Calculations on AuRb₂BrF₈ (space group Immm) with DFT-HSE06 yield a calculated band gap E_g of 4.2 eV.
Calculations on cerium beryllium hydride (CeBeH₅) (space group Imm2) with DFT-HSE06 yield a calculated band gap E_g of 0.0 eV.
Calculations on spinel CrLiGeO₄ (space group Imma) with DFT-HSE06 yield a calculated band gap E_g of 4.5 eV.
Calculations on LuNiO3 (space group P21/c) with DFT-HSE06 yield a calculated band gap E_g of 1.2 eV.